First-principles data

Crystal  Case  Functional  q_B(reacting Cu, TS) from Bader charge analysis [e]  q_B(reacting S, TS) from Bader charge analysis [e]  q_B(reacting Al, TS) from Bader charge analysis [e]  q_B(reacting H, TS) from Bader charge analysis [e]
clean Cu(111) surface  reaction [C4H9S]* + AlH3(NMe3) → H* + [C4H9S]AlH2(NMe3) (AlH3(NMe3) = trihydrido(trimethylamine)aluminium) at a full inhibitor layer of butanethiol (bound by BuSH → C4H9S* + ½ H2; 6.1 per nm²), less one molecule per cell,, 1.48 nm² surface unit cell  r²SCAN+rVV10  0.12  -0.52  2.32  -0.66